DFT results

Ir3Zn (space group P-6m2, no. 187), lattice parameters set to Co3Zn values / HSE12 / computed band gap 0.00 eV
SrAg2SeTe (space group P3m1, no. 156) / DFT-HSE06 / computed band gap 1.21 eV